Computed values

crystal  space group  system  theory  remark  result  measured
HfZrTi2Si8  #6  -  GGA-PBEsol  -  DOS within ~0.4 eV of EF 0.277 states/eV per atom  -
CaPtAs(11-20) surface  #187  4.2 Å film  DFT-LDA  doubtful: it includes the strain energy of another functional's geometry  E_surf 1.07 J/m2  -
LaNiO2  P4/mmm  Cl substituting for O, 1 in 16  HSE03  -  net spin magnetisation per cell 0.000 μ_B; highest spin moment of any atom 1.101 μ_B  -
SrO3  Aea2  (100) surface, 17.6 Å film  HSE12  doubtful: it includes the strain energy of another functional's geometry  E_surf 0.49 J/m2  -
ramsdellite TiO2  Pnma  H substituting for O (site 2 of 2), 1 in 16  M06-2X  -  net spin magnetisation per cell 1 μ_B; highest spin moment of any atom 0.453 μ_B  -
PtAuGa2  #164  Si_Ga, 8.33% Si  WC  -  DOS within ~0.4 eV of EF 0.394 states/eV per atom  -
TiNbSi(10-10) surface  #189  11.7 Å film  GGA-PBEsol  -  DOS within ~0.2 eV of EF 0.842 states/eV per atom  -
Ga4Al2P3Sb3  #156  Zn_Ga (site 4 of 4), 1 in 12  r2SCAN+D3(BJ)  -  computed gap between the highest occupied and lowest unoccupied levels 0.000 eV  -
PtPb2(100) surface  #140  13.9 Å film  SOGGA  -  WF 3.59 eV  -
InGa2As3  #25  neutral As_In, 24-atom cell  r²SCAN  -  average displacement of first-nearest-neighbor atoms away from the defect site -0.001 Å; largest host-atom relaxation distance 0.054 Å  -
monoclinic gallium(III) selenide  -  Ni_Ga (site 2 of 2), 1 in 12  r2SCAN+rVV10  -  computed width of the largest electronic gap close to EF 0.995 eV; computed gap between the highest occupied and lowest unoccupied levels 0.209 eV  undoped Ga2Se3 (β, Cc): band gap 1.98 eV (300 K, electrical)
Ba2AuO4  #139  -  GGA-PBEsol  -  computed band gap 0.00 eV  -